Computed values

the reaction Cu(CF3C(O)CC(CF3)O)(cod)* → Cu(cod)* + CF3C(O)CC(CF3)O* on Al/Cu-terminated η2-CuAl(001) (axes b < c < a) (cod: 1,5-cyclooctadiene) was studied in harmonic transition-state theory on r2SCAN+rVV10//rev-vdW-DF2 (remark: the same calculation in rev-vdW-DF2 missed its lab check on barriers), where its log10 of the forward rate constant in s⁻¹ (200 °C) equals 10.7, its log10 of the forward rate constant in s⁻¹ (300 °C) equals 11.1, its log10 of the forward rate constant in s⁻¹ (400 °C) equals 11.3 and its log10 of the backward rate constant in s⁻¹ (300 °C, per site at unit coverages) equals 3.5.
A Zn atom (with a share of the trapped electrons; neighbours O at 1.90, 1.94 and 2.19 Å; nearest metal In at 2.72 Å; 1.76 Å from the defect) at an O vacancy with one H 3.8 Å away (charge -1; as H on metal; the missing O was bonded to 3 In and 1 Zn; the metals nearest to the vacant site are Zn at 1.8 Å, In at 1.8 Å, In at 2.2 Å, Zn at 2.9 Å and In at 3.2 Å) in amorphous InZnO_x (In/Zn = 2/1) was studied in LAK ΔSCF on r2SCAN geometries (remark: not checked against measurements; a learned potential made the glass; it may ionize in a larger cell; metals trap two of the electrons, and in HSE06 such forms are almost never as stable as charge +1; without the cell's charged background, about 0.2 eV higher per unit of positive charge), where its core-level Zn 2p binding-energy shift (relative to its element's mean in the defect-free film) equals -0.07 eV.
A defect pair of interstitial O and a Nb-for-Hf substitution in monoclinic hafnia (No. 14) (charge 0, spin 1/2, about C1 symmetry, nucleus: O with 1 O at 2.03 Å and 3 Hf at 2.08 to 2.20 Å, 2.03 Å from the atom with the most spin) was studied in PBEsol on HSE06 geometries (remark: this charge is never the stable one), where its isotropic ¹⁷O hyperfine coupling a equals -33.8 MHz, its axial ¹⁷O hyperfine coupling b (A∥ = a + 2b) equals -62.0 MHz, its quadrupole coupling eQVzz/h of ¹⁷O equals -3.88 MHz and its net spin on the atom (in its Voronoi cell) equals 0.383 electrons.
Within RPBE on r2SCAN geometries, dissolved K in cubic copper (No. 225) (remark: the same calculation in r2SCAN missed its lab check on differences between solutes) is found to have an equilibrium activation energy of diffusion by vacancies, from its most stable site of 1.00 eV.
An O atom (of a hydroxyl; neighbours Ga at 1.92 Å (which has 4 O), Zn at 2.21 Å (3 O), In at 2.23 Å (6 O); H at 1.007 Å; 1.01 Å from the defect) at interstitial H (charge -1; as a hydroxyl; nearest metals Ga at 2.3 Å, Zn at 2.6 Å, In at 2.7 Å, Ga at 2.8 Å and In at 2.8 Å) in a-In–Ga–Zn–O with cation ratio In:Ga:Zn = 3:1:2 was studied in DFT-r2SCAN (remark: not checked against measurements; a learned potential made the glass; it may ionize in a larger cell; metals trap two of the electrons, and in HSE06 such forms are almost never as stable as charge +1; without the cell's charged background, about 0.2 eV higher per unit of positive charge; with the core hole its sign may differ), where its initial-state O 1s binding-energy shift (relative to its element's mean in the defect-free film) equals 1.12 eV and its initial-state O 1s binding-energy shift (relative to the same atom without the defect) equals 1.23 eV.
Si3H8* → SiH3SiH2SiH2* + H* on Si-terminated C54-TiSi2(111) with 15.4 F/nm² preadsorbed (in-plane cell area 1.36 nm²) was studied in r2SCAN+rVV10//rev-vdW-DF2 (remark: the same calculation in rev-vdW-DF2 missed its lab check on clean surfaces' barriers; the layer has a lower arrangement that the search missed; the surface itself rearranges; counts from the reactant's rearranged layer; may include a further rebuilding of the surface), where its energy of the transition state relative to the gas-phase reactant equals 1.15 eV.
Within binary-encounter-Bethe (BEB) theory on G0W0 levels//ωB97X-D3(BJ), gaseous SnF2I (name: difluoroiodotin) (remark: this method missed its lab check) is found to have a peak total electron-impact ionization cross section of 10.6 Å².
Within RPBE, grain boundary diffusion of W along the Σ7 (321)[-111] symmetric tilt boundary in fcc Ir (remark: the same calculation in r2SCAN missed its lab check) is found to have an activation energy including any defect formation (along [-111]) of 2.73 eV, an activation energy including any defect formation (along [1-45]) of 2.73 eV, an activation energy in the easiest direction minus the bulk's of -1.85 eV and an activation energy in the easiest direction minus the bulk's, plus the segregation energy of -1.86 eV.
An O atom (bonded to 1 In, 1 Ga and 1 Zn at 1.87 to 2.09 Å) in a-In–Ga–Zn–O with cation ratio In:Ga:Zn = 3:2:1 (defect-free, melt-quenched sample 6) was studied in LAK on r2SCAN geometries (remark: such values missed their lab check; a learned potential made the glass), where its quadrupole coupling C_Q of ¹⁷O equals 5.86 MHz.
Within DFT-r2SCAN, the 11 non-hydroxyl O atoms (those within 4 Å of the defect) at interstitial H (charge +1; as a hydroxyl; nearest metals Zn at 2.6 Å, In at 2.6 Å, Ga at 2.6 Å, In at 2.7 Å and Zn at 2.8 Å) in amorphous InGaZnO4 (remark: not checked against measurements; a learned potential made the glass; includes a lasting rearrangement of the glass; without the cell's charged background, about 0.2 eV higher per unit of positive charge) is found to have a mean initial-state O 1s binding-energy shift (relative to the same atoms without the defect) of -0.03 eV.
Within r2SCAN+rVV10, the band of the scissor of GeH2 bonded to Ge (mixed with the scissor of GeH2 bonded to two Ge; one mode per cell) at the reacting site after the step Ge2H6(g) → Ge2H5* + H* (at neighbouring atoms of two dimers in one row (bare Si and bare Ge)) on Si(001)-2×1 surface without adsorbates (in-plane cell area of 2.4 nm²) (remark: not checked against measurements; the product may have lower forms) is found to have an infrared intensity (per cell, field normal to the surface) of 0.5 km/mol.
Within DFT-r2SCAN, vacancy-mediated migration of Ge in trigonal Ni2Al3 (No. 164) (begun from Ge on an Ni site and an Ni vacancy, lowest pair configuration with Ge relocated to an Al site) is found to have a magnetic moment of Ge (in the lowest state) of 0 μB, a relaxation volume (in the lowest state) of 5.9 Å³, a shortest Ge-Ni distance (in the lowest state) of 2.56 Å and a shortest Ge-Al distance (in the lowest state) of 2.58 Å.